Computed values

Formula	System	Theory	Remark	Result
bare rutile TiO2(110)	reaction MeOH → OMe* + H* (dissociative adsorption), 1.15 nm² cell	r2SCAN+rVV10	sensitive to the slab's thickness	qB(reacting Ti, TS) 2.37 e; qB(reacting H, TS) 0.63 e
unpassivated TiN(100) surface	reaction ZnEt* → Zn* + Et* (further dissociation; following ZnEt2 → ZnEt* + Et*; the grafted Zn is bonded to one N of the surface), 1.16 nm² slab cell	r2SCAN+rVV10	-	qB(reacting Ti, TS) 1.94 e; qB(reacting Zn, TS) 0.08 e; qB(reacting C, TS) -0.42 e